r²SCAN+rVV10 with HSE06 band edges run on In2Te2Se (space group Cc), interstitial Se, in the growth that favours it most finished: formation energy with the Fermi level at midgap = 1.29 eV
r²SCAN with HSE06 band edges run on In3AlN4 (space group Cm), N on In's site, site 2a at 0 0 0, in equilibrium with the phases into which the crystal would decompose (remark: further charges may be stable) finished: formation energy with the Fermi level at midgap = 4.81 eV
r²SCAN with HSE06 band edges run on gallium arsenide (GaAs), I incorporated on the As sublattice (I_As), optimal growth conditions for forming the defect finished: formation energy with the Fermi level at midgap = 2.01 eV
r²SCAN with HSE06 band edges run on AgBiCa2S4 (space group Fmm2, No. 42), Sr incorporated on the Ag sublattice (Sr_Ag), optimal growth conditions for forming the defect finished: formation energy with the Fermi level at midgap = 0.11 eV
r²SCAN with HSE06 band edges run on CdK2O2 (space group Pbcn, No. 60), interstitial O (O_i), optimal growth conditions for forming the defect finished: formation energy with the Fermi level at midgap = 1.06 eV
r²SCAN+rVV10 with HSE06 band edges run on BaS3Te (space group Pnma, No. 62), La incorporated on the Ba sublattice (La_Ba), optimal growth conditions for forming the defect (remark: further charges may be stable) finished: formation energy with the Fermi level at midgap = 0.91 eV
r²SCAN+rVV10 with HSE06 band edges run on Ga2InTe3 (space group C2/m, No. 12), vacancy on the Ga sublattice (V_Ga), most favourable growth environment for this defect, position 4i, (x, y, z) = (0.24, 0, 0.29) (remark: further charges may be stable) finished: formation energy with the Fermi level at midgap = 0.63 eV
r²SCAN with HSE06 band edges run on CoLa3O6S3W (space group P63/m, No. 176), F incorporated on the O sublattice (F_O), optimal growth conditions for forming the defect (remark: further charges may be stable) finished: formation energy with the Fermi level at midgap = 0.37 eV
r²SCAN with HSE06 band edges run on AsCaCu (space group P63/mmc, No. 194), Li incorporated on the Ca sublattice (Li_Ca), optimal growth conditions for forming the defect (remark: Its formation energy is below zero at every Fermi level, so either the crystal takes up this defect in bulk, or a competing phase that would limit it isn't listed) finished: formation energy with the Fermi level at midgap = -0.38 eV
r²SCAN+rVV10 with HSE06 band edges run on BaCuScSeTe2 (space group Cmcm, No. 63), antisite Te on the Se sublattice (Te_Se), optimal growth conditions for forming the defect finished: formation energy with the Fermi level at midgap = 0.02 eV
r²SCAN with HSE06 band edges run on CuIn2PS2 (space group I-4m2, No. 119), vacancy on the S sublattice (V_S), optimal growth conditions for forming the defect (remark: further charges may be stable) finished: formation energy with the Fermi level at midgap = 1.91 eV
r²SCAN with HSE06 band edges run on HZO (HfZrO4) (space group P-4m2, No. 115), Al incorporated on the Zr sublattice (Al_Zr), optimal growth conditions for forming the defect finished: formation energy with the Fermi level at midgap = 0.39 eV
r²SCAN+rVV10 with HSE06 band edges run on beta-vanadium pentoxide, vacancy on the vanadium sublattice (v_V), Wyckoff 2e, x = 0.74, y = 0.25, z = 0.22, equilibrated with the competing phases the compound would decompose into finished: formation energy with the Fermi level at midgap = 5.00 eV
r²SCAN with HSE06 band edges run on Bi2CaHfO6 (space group R3, No. 146), vacancy on the Ca sublattice (V_Ca), optimal growth conditions for forming the defect finished: formation energy with the Fermi level at midgap = 0.45 eV
r²SCAN with HSE06 band edges run on Al2Cu2Se3Te (space group C2, No. 5), Mg incorporated on the Cu sublattice (Mg_Cu), optimal growth conditions for forming the defect finished: formation energy with the Fermi level at midgap = 0.84 eV
r²SCAN with HSE06 band edges run on moissanite-6H (silicon carbide), vacancy on the C sublattice (V_C), 2b position, (x, y, z) = (1/3, 2/3, 0.04), growth chemical potentials giving the defect its lowest E_form finished: formation energy with the Fermi level at midgap = 3.65 eV
r²SCAN with HSE06 band edges run on O9Si3SnSr (space group P-6c2, No. 188), Al incorporated on the Si sublattice (Al_Si), optimal growth conditions for forming the defect (remark: further charges may be stable) finished: formation energy with the Fermi level at midgap = 1.04 eV
r²SCAN with HSE06 band edges run on F5SrY (space group C2/c, No. 15), La incorporated on the Sr sublattice (La_Sr), optimal growth conditions for forming the defect finished: formation energy with the Fermi level at midgap = -2.63 eV
r²SCAN+rVV10 with HSE06 band edges run on Ba2GaTe5Y (space group Cmc21, No. 36), H in an interstitial position (H_i), optimal growth conditions for forming the defect (remark: further charges may be stable) finished: formation energy with the Fermi level at midgap = 1.39 eV
r²SCAN with HSE06 band edges run on LiO2Pr (space group P21/c, No. 14), vacancy on the Li sublattice (V_Li), optimal growth conditions for forming the defect (remark: further charges may be stable) finished: formation energy with the Fermi level at midgap = -0.17 eV
r²SCAN with HSE06 band edges run on Mg3S4Zn (space group P-43m, No. 215), Li incorporated on the Mg sublattice (Li_Mg), optimal growth conditions for forming the defect finished: formation energy with the Fermi level at midgap = 0.20 eV
r²SCAN with HSE06 band edges run on Cu2SSe3SnZn (space group P1, No. 1), F incorporated on the S sublattice (F_S), optimal growth conditions for forming the defect (remark: further charges may be stable) finished: formation energy with the Fermi level at midgap = 1.24 eV
r²SCAN with HSE06 band edges run on CuInMg2S4 (space group I-42m, No. 121), H in an interstitial position (H_i), optimal growth conditions for forming the defect finished: formation energy with the Fermi level at midgap = 1.50 eV
r²SCAN with HSE06 band edges run on quartz-type BAsO4 (space group P3121), As on B's site, in the growth that favours it most (remark: further charges may be stable) finished: formation energy with the Fermi level at midgap = 2.17 eV